Computed values

When Ta single atom on defective free-standing 1H-MoTe2 monolayer with one missing Mo atom is calculated with r²SCAN+rVV10 (remark: this method missed its lab check), the depth of the deepest binding site below the free-atom energy (positive if bound) is 12.31 eV, the energy of the transition state for crossing the sheet, with the free atom as zero is -4.84 eV, the energy relative to bulk Ta at its deepest site is -4.00 eV, the transition-state energy for passing through the sheet, relative to bulk Ta is 3.47 eV, the ΔE_min (ref. adatom on pristine sheet) is -9.86 eV and the ETS for penetration vs. adatom on the pristine sheet is -2.39 eV.
When the Ti-C pair (Ti on Cu's site and interstitial C) in Cu [Fm-3m] (108-site supercell, 4.08 Å apart, sharing 1 host neighbour, C beside 6 Cu) is calculated with r2SCAN meta-GGA (remark: not checked against measurements), the E_bind (> 0 attractive, < 0 repulsive) is -0.005 eV.
We ran rev-vdW-DF2 on isolated Re atom on substrate-free 1H-TaS2 single layer with a through-thickness S divacancy, one S atom missing from each face at the same lateral site (remark: the same calculation in r2SCAN+rVV10 missed its lab check; a second code binds it more weakly) and found that its depth of the deepest binding site below the free-atom energy (positive if bound) is 6.95 eV and its energy of the transition state for crossing the sheet, with the free atom as zero is -4.59 eV.
When one Mo atom on freestanding single-layer h-BN with an isolated N monovacancy is calculated with HSE06+rVV10 on r²SCAN+rVV10 geometries (remark: the same calculation in r2SCAN+rVV10 missed its lab check), the depth of the deepest binding site below the free-atom energy (positive if bound) is 3.72 eV, the energy of the transition state for crossing the sheet, with the free atom as zero is -0.42 eV, the ΔE_min (ref. adatom on pristine sheet) is -3.49 eV and the ETS for penetration vs. adatom on the pristine sheet is -0.19 eV.
When one Mn atom on free-standing graphene with a single C vacancy is calculated with rev-vdW-DF2 on r²SCAN+rVV10 geometries (remark: the same calculation in r2SCAN+rVV10 missed its lab check), the depth of the deepest binding site below the free-atom energy (positive if bound) is 6.20 eV, the energy of the transition state for crossing the sheet, with the free atom as zero is -3.41 eV, the ΔE_min (ref. adatom on pristine sheet) is -6.00 eV and the ETS for penetration vs. adatom on the pristine sheet is -3.21 eV.
When isolated Mo atom on substrate-free 1H-MoSe2 single layer with a through-thickness Se divacancy, one Se atom missing from each face at the same lateral site is calculated with rev-vdW-DF2 on r²SCAN+rVV10 geometries (remark: the same calculation in r2SCAN+rVV10 missed its lab check), the depth of the deepest binding site below the free-atom energy (positive if bound) is 4.64 eV, the energy of the transition state for crossing the sheet, with the free atom as zero is -3.00 eV, the ΔE_min (ref. adatom on pristine sheet) is -3.52 eV and the ETS for penetration vs. adatom on the pristine sheet is -1.88 eV.
When one W atom on free-standing monolayer 1T-TiS2 with one S vacancy in the upper face is calculated with rev-vdW-DF2 on r²SCAN+rVV10 geometries (remark: the same calculation in r2SCAN+rVV10 missed its lab check), the depth of the deepest binding site below the free-atom energy (positive if bound) is 7.11 eV and the ΔE_min (ref. adatom on pristine sheet) is -0.98 eV.
When the Ti_Al + O_i defect complex in Al [Fm-3m] (108-site cell, d_pair = 2.04 Å, 3 host neighbors in common, CN(O–Al) = 3) is calculated with r2SCAN meta-GGA (remark: not checked against measurements; the interaction reaches far, so further shells and periodic images may matter), the E_bind (> 0 attractive, < 0 repulsive) is -0.166 eV.